Computed values

1. cyclo[CH(SiH2)CHCHCHCH] adsorbed on Co/Si-terminated CoSi2(110): rev-vdW-DF2 minimum bond length from adsorbed-species silicon to surface cobalt 2.30 angstrom, minimum Si(ads)-Si(surf) bond distance 2.34 angstrom, minimum bond length from adsorbed-species hydrogen to surface cobalt 1.59 angstrom, minimum bond length from adsorbed-species carbon to surface silicon 1.94 angstrom, longest Si-H bond length in the adsorbate 1.68 angstrom, internal Si-C bond length of the adsorbate 1.91 angstrom
2. SiH4 adsorbed on the clean Co(0001) surface, coverage 1.19 per nm², reacted: split into SiH3 (on Co) and H (on Co), 1 Si-H bond opened: rev-vdW-DF2 min. d(Si–Co), adsorbate Si to surface Co 2.23 angstrom
3. Co/Si-terminated CoSi(100) with adsorbed cyclo-CH(SiH3)CHCHCHCH: rev-vdW-DF2 (remark: some starts fell apart, so it may be short-lived) minimum bond length from adsorbed-species silicon to surface cobalt 2.29 angstrom, minimum Si(ads)-Si(surf) bond distance 2.90 angstrom, minimum bond length from adsorbed-species hydrogen to surface cobalt 1.51 angstrom, minimum bond length from adsorbed-species carbon to surface cobalt 2.06 angstrom, longest Si-H bond length in the adsorbate 1.85 angstrom, internal Si-C bond length of the adsorbate 1.94 angstrom